DFT results

PtN2S2 in C2/m, missing Pt atom (v_{Pt}); r2SCAN+rVV10 with HSE06 band edges (remark: further charges may be stable); (+/0) CTL above the VBM 0.85 eV; donor ionization energy (+/0) 1.81 eV; acceptor ionization energy (0/-) 1.98 eV; (0/-) CTL below the CBM 0.69 eV; (-/2-) CTL above the VBM 2.41 eV; (-/2-) CTL below the CBM 0.26 eV
AgZn2InS4 in I-42m, N on S's site; DD-RSH-CAM; acceptor ionization energy (0/-) 1.05 eV; (0/-) CTL below the CBM 1.70 eV
B2AsP in P-4m2, missing B atom (v_{B}); r2SCAN with HSE06 band edges (remark: further charges may be stable); acceptor ionization energy (0/-) 0.86 eV; (0/-) CTL below the CBM 0.95 eV; (-/2-) CTL above the VBM 1.34 eV; (-/2-) CTL below the CBM 0.46 eV
CuGa2AsS2 in I-4m2, Mg on Cu's site; HSE06; (+/0) CTL above the VBM 1.15 eV; donor ionization energy (+/0) 0.02 eV
strontium magnesium molybdenum oxide (Sr2MgMoO6) in I4/m, missing Mo atom (v_{Mo}); HSE06 (remark: further charges may be stable); (2-/6-) CTL above the VBM 2.70 eV; (2-/6-) CTL below the CBM 0.84 eV
Ca4Bi2O in I4/mmm, H at an interstitial site (H_{i}); HSE06; (+/-) CTL above the VBM 0.33 eV; (+/-) CTL below the CBM 1.09 eV
alpha-GeTe in R3m, Na on Ge's site; HSE06; acceptor ionization energy (0/-) 0.00 eV; (0/-) CTL below the CBM 0.73 eV
c-boron nitride, vacancy–Mg defect pair (v_{B}–Mg_{B}); PBE0 (remark: Mg_B–v_B can rearrange into a lower defect); (-/2-) CTL above the VBM 2.93 eV; (2-/3-) CTL above the VBM 3.23 eV
Rb2SrThS4 in P2/m, Ho on Th's site; r2SCAN+rVV10 with HSE06 band edges (remark: 4f levels left out); acceptor ionization energy (0/-) 0.89 eV; (0/-) CTL below the CBM 2.32 eV
zinc monoxide (ZnO), vacancy–S defect pair (v_{O}–S_{O}); r²SCAN; (2+/0) CTL above the VBM 0.69 eV
alpha-quartz silicon(IV) oxide, substitutional B impurity at the Si site (B_{Si}); HSE06 (remark: further charges may be stable); (2+/0) CTL above the VBM 0.48 eV; (2+/0) CTL below the CBM 7.33 eV; acceptor ionization energy (0/-) 1.80 eV; (0/-) CTL below the CBM 6.01 eV
L-Mg2NF, substitutional Al impurity at the Mg site (Al_{Mg}); r2SCAN with HSE06 band edges; (+/0) CTL above the VBM 3.56 eV; donor ionization energy (+/0) 0.04 eV
Y2ZnO4 in C2/m, substitutional Li impurity at the Zn site (Li_{Zn}); HSE06; (+/-) CTL above the VBM 0.77 eV; (+/-) CTL below the CBM 3.86 eV
hafnium(IV) silicate (HfSiO4) in I4_1/amd, B–Al defect pair (B_{Si}–Al_{Si}); PBE0 (remark: the host may rearrange around Al_Si–B_Si(+1); Al_Si–B_Si can rearrange into a lower defect); (+/0) CTL above the VBM 0.84 eV
monoclinic zirconium(IV) oxide in P2_1/c, Y–Al defect pair (Y_{Zr}–Al_{Zr}); r²SCAN (remark: the host may rearrange around Al_Zr–Y_Zr(0)); (0/2-) CTL above the VBM 0.72 eV
lithium orthothioborate (Li3BS3) in Pnma, substitutional F impurity at the S site (F_{S}), site 4c at 0.3 0.25 0.16; r2SCAN with HSE06 band edges; (+/0) CTL above the VBM 2.71 eV; donor ionization energy (+/0) 1.43 eV
ordered Cd0.5Zn0.5S in P-4m2, missing Zn atom (v_{Zn}); HSE06 (remark: further charges may be stable); (2+/0) CTL above the VBM 0.64 eV; (2+/0) CTL below the CBM 1.90 eV; (0/2-) CTL above the VBM 1.07 eV; (0/2-) CTL below the CBM 1.47 eV
CaFe2O4-type CaCo2O4, substitutional La impurity at the Ca site (La_{Ca}); r2SCAN with HSE06 band edges (remark: further charges may be stable); (+/0) CTL above the VBM 2.51 eV; donor ionization energy (+/0) 1.05 eV
ullmannite-type IrSbSe in P2_13, missing Sb atom (v_{Sb}); r2SCAN with HSE06 band edges (remark: further charges may be stable); (-/2-) CTL above the VBM 1.26 eV; (-/2-) CTL below the CBM 0.65 eV
monoclinic hafnium(IV) oxide in P2_1/c, Cu–N defect pair (Cu_{i}–N_{O}); r²SCAN (remark: N_O–Cu_i(+5) may not be converged); (5+/4+) CTL above the VBM -0.27 eV
IrSiS in P2_1/c, H at an interstitial site (H_{i}); r2SCAN with HSE06 band edges (remark: further charges may be stable); (+/-) CTL above the VBM 1.34 eV; (+/-) CTL below the CBM 0.47 eV
cubic yttrium sesquioxide in Ia-3, Si–Ca defect pair (Si_{Y}–Ca_{Y}); PBE0 (remark: the host may rearrange around Ca_Y–Si_Y(+2)); (2+/+) CTL above the VBM 1.06 eV
ε-molybdic anhydride, substitutional C impurity at the O site (C_{O}), site 2e at 0.23 0.25 0.45; HSE06; (4+/3+) CTL above the VBM 1.41 eV; (4+/3+) CTL below the CBM 2.13 eV
elemental silicon (Si), H–C defect pair (H_{i}–C_{i}); HSE06; (+/0) CTL above the VBM 0.58 eV; donor ionization energy (+/0) 0.56 eV; acceptor ionization energy (0/-) 1.06 eV; (0/-) CTL below the CBM 0.09 eV